| Compound | Symmetry | Case | Functional | Remark | Bulk modulus [GPa] | experimental value |
|---|---|---|---|---|---|---|
| BBr3 | P63/m | at 8 GPa | PBEsol+D3 | - | 50 | - |
| PbNiO3 | Pm-3m | - | HSE | - | 185 | - |
| V5In | Cmmm | - | HSE | - | 177 | - |
| Zn2AlNSe2 | Cmc21 | - | SevenNet-0+D3(BJ) (machine-learned potential) | - | 83 | - |
| BeSiP2 | Amm2 | - | GGA-PBEsol | - | 94 | - |
| selenium | P21 | - | LDA | doubtful | 21 | Se (phase not stated): bulk modulus 9.1 GPa (298 K, isothermal) |
| FeAlGe | I4mm | - | r²SCAN | - | 154 | - |
| LaOs2Ge2 | I4/mmm | - | GGA-PBEsol | - | 146 | - |
| Sc4CSeS2 | Cmme | - | PET-OMAD-S (machine-learned potential) | - | 105 | - |
| YLuSi2 | Amm2 | - | PET-OMat-S (machine-learned potential) | - | 90 | - |
| ordered In0.25Al0.75N | R3m | - | GGA-PBEsol | - | 180 | - |
| TiVSi | P4/nmm | - | MACE-MPA-0 (machine-learned potential) | doubtful: the cell is unstable against strain in DFT | 138 | - |
| Ta6W5Ru | Immm | - | MACE-MPA-0 (machine-learned potential) | - | 309 | - |
| HfZrGe2O8 | Pm | - | SevenNet-l3i5 (machine-learned potential) | - | 88 | - |
| O2ClF | Cc | - | PBEsol+D3 | - | 16 | - |
| Ac2SeTeH2 | P-3m1 | - | GGA-PBEsol | - | 66 | - |